DFT results

Compound & Symmetry & System & Theory & Volume [Å³/atom] \\
\hline
AuCs3Br2 & #139 & - & mBEEF & 50.9 \\
MgZn2S3 & P3m1 & at 2 GPa & DFT-LDA & 19.5 \\
Ga4Al2As5Sb & P3m1 & - & DFT (r2SCAN) & 23.9 \\
Au4ScZr3 & #107 & - & DFT (PBEsol) & 19.3 \\
AlIn2N3 & #164 & (0001)-plane biaxial strain: -2.4% & CHGNet 0.3.0 (machine-learned potential) & 11.2 \\
AuPS2 & #6 & (100)-plane biaxial strain: +2% & rVV10 & 23.3 \\
In3Mg & #221 & - & DFT (r2SCAN) & 24.3 \\
In2ZnGeO6 & #146 & - & DFT (PBEsol) & 11.2 \\
WCrB2 & Amm2 & - & DFT (PBEsol) & 9.3 \\
Zn3HgSe2Te2 & #156 & - & PET-MAD-S 1.6 (machine-learned potential) & 27.2 \\
Hf2GeS4Se2 & #8 & -0.5% [010] uniaxial strain & rVV10 & 23.8 \\
InGaB2N4 & I-42m & - & PET-OMAD-S (machine-learned potential) & 9.1 \\